Simulation summary

| formula | case | theory | remark | net Rh growth per cycle (400 °C) [atoms/nm²] |
|---|---|---|---|---|
| thermal ALD of Rh on Rh(111) using Rh(Me-amd)(CO)2 and Si2H6 | doses: 10 Pa for 2 s then 100 Pa for 10 s, with 5 s purges, Me-amd: N,N'-dimethylacetamidinate | a mean-field microkinetic model on rev-vdW-DF2 (worse than guessing on published processes) | this model missed its lab check; the model has no sink for the precursor's carbon, so any that stays limits growth; unlimited, CVD-like growth from an endless supply of gas, with solid Si favoured | 28 |